DFT results

Ti3TeSe5 [P31m]
functional: rVV10
lowest Γ-point phonon frequency excluding acoustic modes (imaginary reported as negative): 91.13 cm-1

Pb3CdSe4 [R-3m]
functional: DFT (PBEsol)
remark: without LO-TO splitting
highest optical phonon frequency at Γ: 153 cm-1

NbNi [P4/mmm], at the lattice parameters of VNi
functional: HSE06 hybrid DFT
net magnetization: 0.2 μ_B/atom

ScGaN2 [P3m1], -4.5% uniaxial strain along [1-100], other dimensions held
functional: PET-MAD-S 1.6 (machine-learned potential)
strain energy: 21.54 meV/atom
longitudinal stress in uniaxial tension (+) or compression (−): -12.16 GPa